Calculated properties

HgLiTe (Pnma, #62), (100) surface plane, 15.7 Å film
functional: r²SCAN
remark: doubtful: the cells may differ in a second way, such as a distortion that only some of them made, so their differences needn't come from the stated change
DOS within ~0.2 eV of EF: 0.225 states/eV per atom